Simulation summary

With DFT-PBEsol, we obtain for a SnZnSi2O6(001) slab in C2/c (10.2 Å film) a surface formation energy of 0.6 J m⁻².
With DFT-PBEsol, we obtain for a delafossite CuRhO2(10-10) slab in R-3m (3.6 Å film) (remark: doubtful: it includes the strain energy of another functional's geometry) a surface formation energy of 1.2 J m⁻².
With DFT-PBEsol, we obtain for the (11-20) face of FePtNi intermetallic in P3m1 (5.3 Å film) a surface formation energy of 2.3 J m⁻².
Calculations on an orthorhombic Ag3Sn(100) slab (9.5 Å film) with AM05 (remark: doubtful: it includes the strain energy of another functional's geometry) yield a surface formation energy of 0.8 J m⁻².